DFT results

HSE06 hybrid DFT gives Ag2ZnSiS3Se in Cm (at the lattice parameters of Ag2CdSiS3Se) a calculated band-gap energy of 1.7 eV. TASK predicts that SrTe3 in P4/mbm (remark: doubtful: the cell's symmetry or starting geometry may have kept it from a lower structure) has a calculated band-gap energy of 1.1 eV.